Simulation summary

When LaBiO₂Te(116) (I4mm) is calculated with r²SCAN+rVV10, the surface energy is 0.8 J/m².
We ran HSE06 on Mo₂Re₃O₂N₈H₅ (Cm) and found that its theoretical least direct gap is 1.12 eV.
We ran the study of adsorption in BEEF-vdW (on RPBE's structures) on the (001) surface of Ge34Sb5 (P-1) and found that its spread of the adsorption energy of H over BEEF-vdW's ensemble is 0.13 eV, its spread of the adsorption energy of OH over BEEF-vdW's ensemble is 0.20 eV and its spread of the adsorption energy of H less that of OH over BEEF-vdW's ensemble is 0.10 eV.
When Lu₅Y₆AgO₁₈ (Cm) is calculated with r²SCAN, the volume is 14 Å³ per atom.
We ran r²SCAN on WAl₃ (C2) and found that its volume is 15 Å³ per atom.
We ran r²SCAN on Sc₆B₈NF (P2₁/m) and found that its shear modulus is 162 GPa and its Young's modulus is 371 GPa.
We ran PBEsol on UBC (Cmcm) and found that its magnetic moment is 0.0 μB per atom.
We ran r²SCAN on LuY2PtC (C2/m) and found that its volume is 21 Å³ per atom.
We ran r²SCAN on YZr2NbSnC3 (P63mc) and found that its formation energy is -0.8 eV per atom.
When AlZr₂Ti₂TaN₆ (C2/m) is calculated with r²SCAN, the formation energy is -1.6 eV per atom.
We ran HSE06 on AgCdBr₃ (R-3) and found that its theoretical least direct gap is 3.26 eV, its density is 4.90 g/cm³ and its energy above competing phases is 19 meV/atom.
We ran HSE06 on Ba₄PdSe₅ (I4/m) (remark: the magnetic order is undecided) and found that its largest atomic moment is 1.01 μB and its magnetisation is 0.00 T.